Computed values

crystal & space group & case & lab value & functional & remark & result \\
\hline
WPd6Zn & P4/mmm & neutral antisite palladium on the tungsten sublattice (Pd_{W}), pure-element reservoirs, 32-atom supercell & - & r2SCAN meta-GGA & - & defect formation energy -0.18 eV \\
Ag2Co2TeO6 & C2/m & - & - & HSE06 hybrid DFT & - & largest spin moment on one atom 2.709 μB \\
AsP3 & P-1 & - & - & DFT (PBEsol) & doubtful: it includes the strain energy of another functional's geometry & energy of formation 0.04 eV/atom \\
CoNi2Al4 & C2/m & - & - & vdW-DF3-opt2 & - & density of states within about 0.2 eV of the Fermi level 0.355 states/eV per atom \\
WTi3O8 & Immm & (010) surface, 9.8 Å film & - & HSE06 hybrid DFT & doubtful: it includes the strain energy of another functional's geometry & surface energy 0.77 J/m2 \\
Ti3WZn2 & P4/mmm & mercury incorporated on the zinc sublattice (Hg_{Zn}), 1 out of 8 & - & SG4 & doubtful: it includes the strain energy of another functional's geometry & substitution energy 0.12 eV \\
GeO2 & Pna21 & (100) surface, 5.2 Å film & bulk GeO2 (rutile, P42/mnm): band gap = 4.68 eV & HSEsol & - & calculated smallest direct gap 5.488 eV \\
Y3PdAg2 & P4/mmm & nickel incorporated on the palladium sublattice (Ni_{Pd}), 1 out of 4 & - & r2SCAN+rVV10 & - & substitution energy 1.20 eV \\
In2Al2PSb3 & Cm & (010) surface, 6.6 Å film & - & HSE06 hybrid DFT & - & calculated band gap 0.80 eV \\
In4GaPSb4 & Cm & (010) surface, 8.9 Å film & - & DFT (PBEsol) & - & surface energy 0.46 J/m2 \\
W3MoS6Te2 & P3m1 & neutral S vacancy (site 2 of 6), 36-atom cell, from the pure elements & - & MACE-MPA-0+D3(BJ) (machine-learned potential) & - & defect formation energy 3.46 eV \\
V6IrAu & Pm-3 & neutral antisite gold on the vanadium sublattice (Au_{V}), supercell size: 32 atoms & - & DFT (PBEsol) & - & density of states within about 0.4 eV of the Fermi level 1.033 states/eV per atom \\
ordered TaW0.5Mo0.5Se4 & P-6m2 & - & - & HSE06+D3(BJ) & - & density of states within about 0.4 eV of the Fermi level 0.298 states/eV per atom \\
K2SBr3Cl3 & Fmm2 & - & - & r2SCAN meta-GGA & - & energy of mixing from K2SCl6 and K2SBr6 in the Fm-3m structure 5.932 meV/atom \\
Ta3V2Pd & Cmmm & - & - & DFT (PBEsol) & - & density of states within about 0.4 eV of the Fermi level 0.997 states/eV per atom; energy of mixing from V5Pd and Ta5Pd in the Cmmm structure 9.256 meV/atom \\
TiVAl2 & I4/mmm & (100) surface, 11.6 Å film & - & r2SCAN meta-GGA & - & work function 4.21 eV \\
W2TiSiC4(11-20) surface & P3m1 & film thickness 8.0 Å & - & DFT (PBEsol) & - & surface energy 2.11 J/m2 \\
Cu2MnSiS4 & I-42m & - & - & DD-r2SCANH & - & calculated band gap 2.49 eV \\
Ba2AgSi & - & (11-20) surface slab, ~9 Å thick, indexed on the ordered crystal's axes, outermost Ag replaced by Au & - & WC & - & work function 2.50 eV \\
Au3In4Sb2(010) surface & Immm & film thickness 4.7 Å & - & HSE06 hybrid DFT & - & calculated band gap 0.00 eV \\
ordered Zr0.25Ti0.75Sb0.5P0.5 & P3m1 & neutral antisite zirconium on the antimony sublattice (Zr_{Sb}) (next to 3 Ti and 3 Zr), pure-element reservoirs, 32-atom supercell & - & MS-PBEl & doubtful: it includes the strain energy of another functional's geometry & defect formation energy 3.60 eV \\
Ga5AlP5Sb & Pmm2 & tin incorporated on the phosphorus sublattice (Sn_{P}) (site 2 of 5), 1 out of 20 & - & DD-RSH-CAM & doubtful: the run may have ended in a false, metastable or unconverged electronic or spin state & calculated widest gap near the Fermi level 1.005 eV; net spin moment of the cell 0.000 μB; largest spin moment on one atom 0.037 μB \\
Ni2Ge3O8(110) surface & C2/m & film thickness 14.6 Å & - & HSE06 hybrid DFT & - & calculated band gap 3.62 eV \\
rock-salt GaTe & Fm-3m & I substituting for Te, 1 in 16 & - & r2SCAN meta-GGA & doubtful & substitution energy 0.07 eV \\